AuCa₂O₂Cl (R3̄m) / DFT-PBEsol / shear modulus (Hill average) 22.72 GPa / Young's modulus (Hill average) 61.08 GPa / elastic constant C11 101.2 GPa / elastic constant C12 53.89 GPa / elastic constant C13 40.51 GPa / elastic constant C33 114.9 GPa
Mg2Zr2Ti (I4/mmm) / PET-MAD-S 1.6 (machine-learned potential) / shear modulus (Hill average) 19.26 GPa / Young's modulus (Hill average) 52.35 GPa / elastic constant C11 106.8 GPa / elastic constant C12 24.38 GPa / elastic constant C13 55.42 GPa / elastic constant C33 73.18 GPa
La2CoSi (R3m) / SevenNet-l3i5 (machine-learned potential) (remark: doubtful: it relaxed to a cell whose proportions differ from the given one's by over 8%) / shear modulus (Hill average) 3.69 GPa / Young's modulus (Hill average) 10.78 GPa / elastic constant C11 61.43 GPa / elastic constant C12 57.18 GPa / elastic constant C13 32.54 GPa / elastic constant C33 46.06 GPa
VTa₄Si (Amm2) / PET-OMat-S (machine-learned potential) / shear modulus (Hill average) 43.57 GPa / Young's modulus (Hill average) 121.2 GPa / highest zone-centre vibration of the computed cell 288.9 cm⁻¹ / energy of mixing from V5Si and Ta5Si in the Cmmm structure 22.7 meV/atom / Poisson's ratio (Hill average) 0.391 / longitudinal speed of sound in a polycrystal 4.265 km/s
CaPtAl4 (Cmcm) / PET-OMAD-S (machine-learned potential) / shear modulus (Hill average) 39.80 GPa / Young's modulus (Hill average) 102.1 GPa / Poisson's ratio (Hill average) 0.283 / longitudinal speed of sound in a polycrystal 5.065 km/s / transverse speed of sound in a polycrystal 2.786 km/s / elastic Debye temperature 349.4 K
PdBaO₃ (P6₃mc) / BLYP / shear modulus (Hill average) 24.54 GPa / Young's modulus (Hill average) 65.30 GPa / elastic constant C11 108.6 GPa / elastic constant C12 39.95 GPa / elastic constant C13 27.30 GPa / elastic constant C33 179.8 GPa
Ba3Al4 (Immm) / PET-MAD-S 1.6 (machine-learned potential) / shear modulus (Hill average) 14.86 GPa / Young's modulus (Hill average) 37.60 GPa / Poisson's ratio (Hill average) 0.265 / longitudinal speed of sound in a polycrystal 3.638 km/s / transverse speed of sound in a polycrystal 2.057 km/s / elastic Debye temperature 208.0 K
Mn₈WMoV₆ (Fmmm) / PET-OMat-S (machine-learned potential) / shear modulus (Hill average) 114.0 GPa / Young's modulus (Hill average) 292.9 GPa / highest zone-centre vibration of the computed cell 304.6 cm⁻¹ / energy of mixing from V3WMn4 and V3MoMn4 in the Pmmm structure 0.434 meV/atom / Poisson's ratio (Hill average) 0.285 / longitudinal speed of sound in a polycrystal 6.615 km/s
CuBaAs (I4₁md) / PET-OMat-S+D3(BJ) (machine-learned potential) / shear modulus (Hill average) 33.17 GPa / Young's modulus (Hill average) 82.91 GPa / elastic constant C11 92.27 GPa / elastic constant C12 33.85 GPa / elastic constant C13 32.25 GPa / elastic constant C33 118.6 GPa
Ga₂Zn₂Y (I4/mmm) / DFT-HSE06 / shear modulus (Hill average) 42.42 GPa / Young's modulus (Hill average) 108.2 GPa / elastic constant C11 124.0 GPa / elastic constant C12 50.16 GPa / elastic constant C13 60.22 GPa / elastic constant C33 133.2 GPa
AlYLa₂O₆ (P2₁/c) / MACE-MPA-0 (machine-learned potential) / shear modulus (Hill average) 70.58 GPa / Young's modulus (Hill average) 184.0 GPa / highest zone-centre vibration of the computed cell 628.5 cm⁻¹ / energy of mixing from LaYO3 and LaAlO3 in the Pnma structure 62.56 meV/atom / Poisson's ratio (Hill average) 0.304 / longitudinal speed of sound in a polycrystal 6.392 km/s
Ni₈Pd₂Co₄FeMn (Fmmm) / MACE-MPA-0 (machine-learned potential) / shear modulus (Hill average) 94.60 GPa / Young's modulus (Hill average) 242.8 GPa / highest zone-centre vibration of the computed cell 259.2 cm⁻¹ / energy of mixing from FeCo2PdNi4 and MnCo2PdNi4 in the Pmmm structure -0.297 meV/atom / Poisson's ratio (Hill average) 0.283 / longitudinal speed of sound in a polycrystal 5.866 km/s
Ga₂Si₂O₇ (P2₁/c) / SevenNet-l3i5 (machine-learned potential) / shear modulus (Hill average) 62.45 GPa / Young's modulus (Hill average) 157.9 GPa / Poisson's ratio (Hill average) 0.264 / longitudinal speed of sound in a polycrystal 6.911 km/s / transverse speed of sound in a polycrystal 3.912 km/s / elastic Debye temperature 575.9 K
V3CrFe10 (Amm2) / MACE-MPA-0 (machine-learned potential) / shear modulus (Hill average) 87.99 GPa / Young's modulus (Hill average) 225.8 GPa / highest zone-centre vibration of the computed cell 261.3 cm⁻¹ / energy of mixing from Cr2Fe5 and V2Fe5 in the I4/mmm structure 5.261 meV/atom / Poisson's ratio (Hill average) 0.283 / longitudinal speed of sound in a polycrystal 6.227 km/s
CrLiRb₂I₆ (P3̄m1) / PET-OMat-S (machine-learned potential) / shear modulus (Hill average) 2.64 GPa / Young's modulus (Hill average) 7.09 GPa / elastic constant C11 16.72 GPa / elastic constant C12 5.43 GPa / elastic constant C13 1.47 GPa / elastic constant C33 18.48 GPa
PbMg₂Ba₂Ge (Imma) / PET-OMAD-S (machine-learned potential) / shear modulus (Hill average) 19.14 GPa / Young's modulus (Hill average) 47.13 GPa / highest zone-centre vibration of the computed cell 234.2 cm⁻¹ / energy of mixing from BaMgPb and BaMgGe in the P4/nmm structure 15.43 meV/atom / Poisson's ratio (Hill average) 0.231 / longitudinal speed of sound in a polycrystal 3.165 km/s
Mg₂C₃ (Pnnm) / DFT-PBEsol / shear modulus (Hill average) 44.96 GPa / Young's modulus (Hill average) 116.2 GPa / Poisson's ratio (Hill average) 0.292 / longitudinal speed of sound in a polycrystal 8.251 km/s / transverse speed of sound in a polycrystal 4.470 km/s / elastic Debye temperature 640.0 K
PtCoF₆ (P3̄1c) / AM05 / shear modulus (Hill average) 31.41 GPa / Young's modulus (Hill average) 82.27 GPa / elastic constant C11 100.4 GPa / elastic constant C12 51.48 GPa / elastic constant C13 59.93 GPa
Co₂TiP₂ (P3̄m1) / PET-OMat-S (machine-learned potential) / shear modulus (Hill average) 78.94 GPa / Young's modulus (Hill average) 205.2 GPa / elastic constant C11 274.5 GPa / elastic constant C12 142.4 GPa / elastic constant C13 104.1 GPa / elastic constant C33 288.5 GPa
BiIn₂Ni₂ (P3m1) / MACE-MPA-0 (machine-learned potential) / shear modulus (Hill average) 25.28 GPa / Young's modulus (Hill average) 67.78 GPa / elastic constant C11 113.7 GPa / elastic constant C12 59.24 GPa / elastic constant C13 54.55 GPa / elastic constant C33 83.13 GPa
PtNbTa₄ (Amm2) / MACE-MPA-0 (machine-learned potential) / shear modulus (Hill average) 65.66 GPa / Young's modulus (Hill average) 179.4 GPa / highest zone-centre vibration of the computed cell 203.1 cm⁻¹ / Poisson's ratio (Hill average) 0.366 / longitudinal speed of sound in a polycrystal 4.445 km/s / transverse speed of sound in a polycrystal 2.042 km/s
Mo₄Ta₅Hf (P4/mmm) / SevenNet-l3i5 (machine-learned potential) / shear modulus (Hill average) 38.65 GPa / Young's modulus (Hill average) 108.6 GPa / elastic constant C11 261.2 GPa / elastic constant C12 181.6 GPa / elastic constant C13 164.9 GPa / elastic constant C33 204.9 GPa
SnRu₂Mg₂ (P4/mbm) / MACE-MPA-0 (machine-learned potential) / shear modulus (Hill average) 38.77 GPa / Young's modulus (Hill average) 102.9 GPa / elastic constant C11 174.2 GPa / elastic constant C12 126.9 GPa / elastic constant C13 64.73 GPa / elastic constant C33 103.8 GPa
Au₅Pt₄ (I4/mmm) / SevenNet-l3i5 (machine-learned potential) / shear modulus (Hill average) 24.89 GPa / Young's modulus (Hill average) 71.33 GPa / elastic constant C11 212.3 GPa / elastic constant C12 150.7 GPa / elastic constant C13 170.0 GPa / elastic constant C33 192.6 GPa